Simulation summary

- hexagonal Zr$_{5}$Ta (P-62m, hexagonal): r2SCAN electronic DOS in a window of about ±0.2 eV centered on the Fermi energy 1.227 states/eV per atom
- MnFeGa (Pnma): PBEsol total magnetic moment per atom 1.7 Bohr magnetons per atom
- rock-salt CdO: r2SCAN arithmetic mean of the Voigt and Reuss shear moduli 53.90 GPa, VRH Young's modulus 144.4 GPa, energy difference ΔE with respect to the wurtzite phase -79.57 meV/atom, Poisson's ratio (Voigt–Reuss–Hill average) 0.340, polycrystalline longitudinal sound velocity 5.237 km/s, transverse elastic wave velocity in the polycrystal 2.581 km/s
- monoclinic Pb$_{3}$Mg$_{2}$S$_{5}$ (C2/m, monoclinic): SevenNet-l3i5 (machine-learned potential) min. optical phonon freq. at Γ (imag. as negative) -112.4 cm⁻¹
- HgSe (P3221), +2.4% uniaxial strain along [1-100], other dimensions held: HSE06 (remark: doubtful: two programs disagree under PBEsol) electron band mass 0.52 m_e [experimental value: unstrained HgSe (zinc blende, F-43m): electron mass = 0.03 m_e]
- CsNaO8BrCl (R3m): HSE06 volume per atom 17 A^3/atom
- hexagonal KAlO$_{2}$ (P6$_{3}$/mmc, hexagonal): mBJ electron band mass 0.87 m_e
- monoclinic HfTi$_{2}$N$_{3}$ (C2/m, monoclinic), (010)-plane biaxial strain: +1%: LDA volume per atom 10 A^3/atom